[HISS] V_O + F near the interface of a-Al₂O₃ on a-InGaZnO₄, 1.6 Å into the amorphous InGaZnO4 from interface 2 (remark: one site in one model; includes a wider rearrangement of the stack; a lower structure may be missing; not checked against measurements): binding energy (positive if bound) relative to a free F atom (Fermi level at the VBM of amorphous InGaZnO4) = 1.90 eV, binding energy (positive if bound) relative to a free F atom (Fermi level at mid-gap of amorphous InGaZnO4) = 3.68 eV
[HSE06] Si dangling bond (backed by two N and one O) with added F near the interface of Si4O5N2 on Si(001), 1.9 Å into the amorphous Si4O5N2 from interface 1 (remark: one site in one model; the site was built around H, so may be tight; a lower structure may be missing; not checked against measurements): binding energy (positive if bound) relative to a free F atom (charge 0 before and after) = 6.68 eV, binding energy (positive if bound) relative to a free F atom (Fermi level at the VBM of Si) = 5.55 eV, binding energy (positive if bound) relative to a free F atom (Fermi level at mid-gap of Si) = 6.11 eV, binding energy (positive if bound) relative to a free F atom (Fermi level at the CBM of Si) = 6.68 eV
[HSE06] a regular Si-Si bond with added F near the interface of nitrided SiO2 on Si(001), 1.2 Å into the Si from interface 1 (remark: one site in one model; not checked against measurements): binding energy (positive if bound) relative to a free F atom (Fermi level at the VBM of Si) = 4.67 eV, binding energy (positive if bound) relative to a free F atom (Fermi level at mid-gap of Si) = 4.10 eV, binding energy (positive if bound) relative to a free F atom (Fermi level at the CBM of Si) = 4.06 eV
[r2SCAN] near-interfacial C DB (three back bonds to Si) with added F in a stack of SiO₂ on (112̄0)-face 4H-SiC, 0.9 Å into the 4H-SiC from interface 1 (remark: one site in one model; the site was built around H, so may be tight; a lower structure may be missing; not checked against measurements): binding energy (positive if bound) relative to a free F atom (charge 0 before and after) = 3.69 eV, binding energy (positive if bound) relative to a free F atom (Fermi level at the VBM of 4H-SiC) = 3.69 eV, binding energy (positive if bound) relative to a free F atom (Fermi level at mid-gap of 4H-SiC) = 3.69 eV, binding energy (positive if bound) relative to a free F atom (Fermi level at the CBM of 4H-SiC) = 2.58 eV
[r2SCAN] V_O + F near the interface of a-HfO₂ on a-InGaZnO₄, 0.8 Å into the amorphous InGaZnO4 from interface 1 (remark: one site in one model; a nearby site is lower; a lower state of another sort isn't counted; includes a wider rearrangement of the stack; a lower structure may be missing; not checked against measurements): binding energy (positive if bound) relative to a free F atom (Fermi level at the VBM of amorphous InGaZnO4) = 2.59 eV, binding energy (positive if bound) relative to a free F atom (Fermi level at mid-gap of amorphous InGaZnO4) = 3.34 eV, binding energy (positive if bound) relative to a free F atom (Fermi level at the CBM of amorphous InGaZnO4) = 4.10 eV
[r2SCAN] V_O + F near the interface of a-SiO₂ on a-InGaZnO₄, 0.8 Å into the amorphous InGaZnO4 from interface 1 (remark: one site in one model; not checked against measurements): binding energy (positive if bound) relative to a free F atom (charge +1 before and after) = 6.99 eV
[HISS] SiO₂/Si₀.₇₅Ge₀.₂₅(110) interface with the Si₀.₇₅Ge₀.₂₅ strained to Si, Si dangling bond (backed by three Si, a centre of the Pb family) with added F near the interface, 0.8 Å into the Si0.75Ge0.25 from interface 2 (remark: one site in one model; the site was built around H, so may be tight; a lower structure may be missing; not checked against measurements): binding energy (positive if bound) relative to a free F atom (charge 0 before and after) = 5.46 eV, binding energy (positive if bound) relative to a free F atom (Fermi level at the VBM of Si0.75Ge0.25) = 5.45 eV, binding energy (positive if bound) relative to a free F atom (Fermi level at mid-gap of Si0.75Ge0.25) = 5.46 eV, binding energy (positive if bound) relative to a free F atom (Fermi level at the CBM of Si0.75Ge0.25) = 5.46 eV
[HISS] V_O + F near the interface of a-Al₂O₃ on a-In₃GaZn₂O₈, 1.3 Å into the amorphous Al2O3 from interface 1 (remark: one site in one model; not checked against measurements): binding energy (positive if bound) relative to a free F atom (charge +1 before and after) = 7.29 eV
[HISS] V_O + F near the interface of a-HfO₂ on a-InGa₃Zn₂O₈, 1.4 Å into the amorphous InGa3Zn2O8 from interface 1 (remark: one site in one model; includes a wider rearrangement of the stack; a lower structure may be missing; not checked against measurements): binding energy (positive if bound) relative to a free F atom (Fermi level at the VBM of amorphous InGa3Zn2O8) = 0.96 eV, binding energy (positive if bound) relative to a free F atom (Fermi level at mid-gap of amorphous InGa3Zn2O8) = 2.86 eV
[r2SCAN] an O vacancy with added F near the interface of Al2O3 on As-terminated In0.5Ga0.5As(001), 1.0 Å into the amorphous Al2O3 from interface 1, the upper As-terminated (001) face of In0.5Ga0.5As against Al2O3 (remark: one site in one model; includes a wider rearrangement of the stack; not checked against measurements): binding energy (positive if bound) relative to a free F atom (Fermi level at the VBM of In0.5Ga0.5As) = 5.13 eV, binding energy (positive if bound) relative to a free F atom (Fermi level at mid-gap of In0.5Ga0.5As) = 5.03 eV, binding energy (positive if bound) relative to a free F atom (Fermi level at the CBM of In0.5Ga0.5As) = 4.94 eV
[HSE06] oxygen vacancy complexed with fluorine in the vicinity of the interface of amorphous Al₂O₃ with bixbyite-type In₂O₃(001), 0.1 Å into the amorphous Al2O3 from interface 1 (remark: one site in one model; includes a wider rearrangement of the stack; not checked against measurements): binding energy (positive if bound) relative to a free F atom (charge +1 before and after) = 5.49 eV
[r2SCAN] O vacancy with added F near the interface of amorphous Al2O3 on β-Ga2O3(-201), 1.1 Å into the β-Ga2O3 from interface 1 (remark: one site in one model; not checked against measurements): binding energy (positive if bound) relative to a free F atom (charge +1 before and after) = 6.33 eV, binding energy (positive if bound) relative to a free F atom (Fermi level at the VBM of β-Ga2O3) = 4.59 eV, binding energy (positive if bound) relative to a free F atom (Fermi level at mid-gap of β-Ga2O3) = 5.96 eV, binding energy (positive if bound) relative to a free F atom (Fermi level at the CBM of β-Ga2O3) = 4.45 eV